* Hf2TiRh3 in P4/mmm, (110) surface, 8.7 Å film: r2SCAN+SOC E_vac − EF 4.12 eV
* intermetallic Ta2Pd(001) in P4/nmm, 9.3-Å-thick slab: MS1 E_vac − EF 4.22 eV